Simulation summary

## sapphire (Al2O3), Al vacancy defect, total spin moment of 2 μB in the +1 charge state and 3 μB in the 0 charge state, with a metastable structure in the +1 charge state
HSE06 results
remark: may be a broken-symmetry spin state; the spin is unsure; such values missed their lab check
Franck–Condon relaxation energy in charge state +1 after a vertical transition from charge state 0: 1.08 eV
dimensionless Huang–Rhys coupling constant S for the defect relaxing in charge state +1 from its charge 0 geometry: 16
effective phonon energy at charge +1, +1/0 configuration coordinate: 57 meV
Franck–Condon relaxation energy in charge state 0 after a vertical transition from charge state +1: 1.07 eV
dimensionless Huang–Rhys coupling constant S for the defect relaxing in charge state 0 from its charge +1 geometry: 15
effective phonon energy at charge 0, +1/0 configuration coordinate: 61 meV

## InGaZnO4 (indium gallium zinc oxide) in P2/m, O-site S, ordered cation arrangement, at the O site with 1 Ga and 3 In nearest neighbours, mean distance 2.15 Å, net magnetization 1 μB in charge state +5 and 0 μB in charge state +4, metastable structure in charge state +4
r2SCAN results
remark: it has rearranged away from the named sites; one charge is never the lowest (negative U); an unsure charge correction; one charge would lose its carrier to a band; from an extrapolated curve; such values missed their lab check
Franck–Condon relaxation energy in charge state +5 after a vertical transition from charge state +4: 0.97 eV
dimensionless Huang–Rhys coupling constant S for the defect relaxing in charge state +5 from its charge +4 geometry: 28

## monoclinic HfO2 in P2_1/c, Hf-site Si, total spin moment of 0 μB in the 0 charge state and 1 μB in the -1 charge state, with a metastable structure in the 0 charge state
HSE06 results
remark: such values missed their lab check
Franck–Condon relaxation energy in charge state 0 after a vertical transition from charge state -1: 2.11 eV

## β-Si3N4, N-site Sb, N site in a shell of 3 Si, mean radius 1.74 Å, charge states -3 and -4 with net moments of 1 μB and 0 μB respectively
HSE06 results
remark: it has rearranged away from the named sites; one charge is never the lowest (negative U); an unsure charge correction; such values missed their lab check
Franck–Condon relaxation energy in charge state -3 after a vertical transition from charge state -4: 0.84 eV
dimensionless Huang–Rhys coupling constant S for the defect relaxing in charge state -3 from its charge -4 geometry: 34
effective phonon energy at charge -3, -3/-4 configuration coordinate: 19 meV
Franck–Condon relaxation energy in charge state -4 after a vertical transition from charge state -3: 0.86 eV
dimensionless Huang–Rhys coupling constant S for the defect relaxing in charge state -4 from its charge -3 geometry: 31
effective phonon energy at charge -4, -3/-4 configuration coordinate: 22 meV